Computed values

Within r2SCAN+rVV10, the Sr-Ca-Rh-Ga compound SrCaRhGa (R3m, No. 160) is found to have a λ_dip (reflectance) of 670 nm and a reflectance at the dip of 48 %. Ca3GeN (Pm-3m) was studied in DFT (r2SCAN), where its λ_dip (reflectance) equals 620 nm and its reflectance at the dip equals 10 %. Ca2Pd2Ag (Immm) was studied in DFT (r2SCAN), where its λ_dip (reflectance) equals 620 nm and its reflectance at the dip equals 47 %. Within DFT (r2SCAN), the Zr-Ni-Pd compound ZrNiPd (C2/m, No. 12) is found to have a λ_dip (reflectance) of 570 nm and a reflectance at the dip of 41 %. Within DFT (r2SCAN), the Zr-Co-Cu-In compound ZrCoCuIn (F4̄3m, No. 216) is found to have a λ_dip (reflectance) of 450 nm and a reflectance at the dip of 41 %. the Ba-Ca-Au compound BaCa₂Au₆ (Immm, No. 71) was studied in DFT (r2SCAN), where its λ_dip (reflectance) equals 710 nm and its reflectance at the dip equals 45 %. the Fe-Rh compound Fe₄Rh (R3̄m, No. 166) was studied in DFT (r2SCAN), where its λ_dip (reflectance) equals 470 nm and its reflectance at the dip equals 49 %. Hf2Ni2Pt (P4/mbm) was studied in DFT (r2SCAN), where its λ_dip (reflectance) equals 450 nm and its reflectance at the dip equals 43 %. Sr₃Al₂TiO₉ (strontium aluminum titanium oxide) (P3̄m1, No. 164) was studied in DFT (r2SCAN), where its λ_dip (reflectance) equals 700 nm and its reflectance at the dip equals 2 %. Within DFT (r2SCAN), Ca2Pd3AgSb4 (P-4m2) is found to have a λ_dip (reflectance) of 540 nm and a reflectance at the dip of 25 %. Within r2SCAN+U, K2CuCoF6 (P4/mmm) is found to have a λ_dip (reflectance) of 700 nm and a reflectance at the dip of 3 %. Within DFT (r2SCAN), Sr₃Ni₂Ge₄ (strontium nickel germanide) (C2/m, No. 12) is found to have a λ_dip (reflectance) of 470 nm and a reflectance at the dip of 36 %. ZnAlCr₄S₈ (zinc aluminum chromium sulfide) (F4̄3m, No. 216) was studied in DFT (r2SCAN), where its λ_dip (reflectance) equals 410 nm and its reflectance at the dip equals 24 %. Within DFT (r2SCAN), the Y-Ni-Cu compound Y₂Ni₂Cu (Immm, No. 71) is found to have a λ_dip (reflectance) of 660 nm and a reflectance at the dip of 53 %. BaAu₂Si₂ (barium gold silicide) (I4/mmm, No. 139) was studied in DFT (r2SCAN), where its λ_dip (reflectance) equals 630 nm and its reflectance at the dip equals 42 %. Within DFT (r2SCAN), PtGaSb (platinum gallium antimonide) (F4̄3m, No. 216) is found to have a λ_dip (reflectance) of 670 nm and a reflectance at the dip of 42 %. Sc8Sb3PTe4 (R-3m) was studied in DFT (r2SCAN), where its λ_dip (reflectance) equals 500 nm and its reflectance at the dip equals 33 %. Within DFT (r2SCAN), TaRuAs (tantalum ruthenium arsenide) (P6̄m2, No. 187) is found to have a λ_dip (reflectance) of 610 nm and a reflectance at the dip of 52 %. Within DFT (r2SCAN), the Ba-La-In compound BaLaIn₄ (F4̄3m, No. 216) is found to have a λ_dip (reflectance) of 610 nm and a reflectance at the dip of 52 %. Within DFT (r2SCAN), the Mg-Ni-Ir compound Mg₈NiIr₂ (C2/m, No. 12) is found to have a λ_dip (reflectance) of 460 nm and a reflectance at the dip of 54 %. Mg₂NiAs₂ (magnesium nickel arsenide) (P6₃/mmc, No. 194) was studied in DFT (r2SCAN), where its λ_dip (reflectance) equals 530 nm and its reflectance at the dip equals 39 %. Within r2SCAN+rVV10, the Mg-In-Bi compound MgIn₄Bi₂ (Cmmm, No. 65) is found to have a λ_dip (reflectance) of 450 nm and a reflectance at the dip of 66 %. Within DFT (r2SCAN), RuZnP (ruthenium zinc phosphide) (Pnma, No. 62) is found to have a λ_dip (reflectance) of 630 nm and a reflectance at the dip of 45 %. Within DFT (r2SCAN), BaCu5As3 (Cmcm) is found to have a λ_dip (reflectance) of 750 nm and a reflectance at the dip of 32 %. Cu₃Ge (copper germanide) (I4/mmm, No. 139) was studied in DFT (r2SCAN), where its λ_dip (reflectance) equals 510 nm and its reflectance at the dip equals 55 %. PrIr₂B₂ (praseodymium iridium boride) (Fddd, No. 70) was studied in DFT (r2SCAN), where its λ_dip (reflectance) equals 700 nm and its reflectance at the dip equals 35 %. Within DFT (r2SCAN), BaY2Mg3 (P4/mmm) is found to have a λ_dip (reflectance) of 580 nm and a reflectance at the dip of 50 %. the Ti-Rh-Sn compound Ti₂RhSn (P4/mmm, No. 123) was studied in DFT (r2SCAN), where its λ_dip (reflectance) equals 440 nm and its reflectance at the dip equals 43 %. Within DFT (r2SCAN), Nb₂GaB (niobium gallium boride) (P6₃/mmc, No. 194) is found to have a λ_dip (reflectance) of 550 nm and a reflectance at the dip of 45 %. BiCoPdO₆ (bismuth cobalt palladium oxide) (P3̄1c, No. 163) was studied in r2SCAN+U, where its λ_dip (reflectance) equals 610 nm and its reflectance at the dip equals 21 %. AuGeS (Amm2) was studied in DFT (r2SCAN), where its λ_dip (reflectance) equals 620 nm and its reflectance at the dip equals 23 %. Within DFT (r2SCAN), the Y-Cu-Al compound YCu₆Al₆ (Immm, No. 71) is found to have a λ_dip (reflectance) of 470 nm and a reflectance at the dip of 54 %.